Computed values

Au2ScLuBa2Te6 (space group C2/m); DFT (PBEsol) (remark: doubtful: the cell and its end members may not have kept one structure); mixing enthalpy with respect to Cmcm BaScAuTe3 and Cmcm BaLuAuTe3 -0.321 meV per atom